DFT results

According to PW6B95-D3(BJ)//ωB97X-D3(BJ), the gas-phase formation of IrH3F3 and HF from IrH2F4 and H2 by protonolysis (remark: the same calculation in ωB97M-V missed its lab check on transition metals' reaction enthalpies; a species has a lower, rearranged form; strong spin-orbit coupling is left out; a species is a high-lying quartet, not what would really form) has a reaction enthalpy at 298 K of 61.8 kJ/mol. According to ωB97M-V//ωB97X-D3(BJ), the gas-phase reaction of RhH(CO)3 with H2S giving the oxidative-addition product RhH2(SH)(CO)3 (remark: this method missed its lab check on transition metals' reaction enthalpies; the path may end in a higher isomer of the product) has a reaction enthalpy at 298 K of -11.8 kJ/mol, a Gibbs energy of reaction at 100 °C and 1 bar of 46.3 kJ/mol, a Gibbs energy of reaction at 200 °C and 1 bar of 62.1 kJ/mol, a Gibbs energy of reaction at 300 °C and 1 bar of 77.9 kJ/mol and a Gibbs energy of reaction at 400 °C and 1 bar of 93.5 kJ/mol.